First-principles data

| crystal | system | theory | remark | harm. freq. [cm-1] |
|---|---|---|---|---|
| (101)-oriented alpha-cristobalite SiO2 with 4.9 Q3 Si-OH surface sites per nm² | band of the O-H stretch of hydrogen-bonded OH bonded to Ta (one mode per cell) at the reacting site before the step Ta-O-H* + HfCl4 → Ta-O-HfCl3* + HCl (earlier: TaCl5 binds at O-H and loses Cl as HCl, then H2O replaces the grafted group's Cl with OH, releasing HCl (four times)), cell covering 1.6 square nanometres | PBEsol | such values missed their lab check in r2SCAN+rVV10 | 3210 |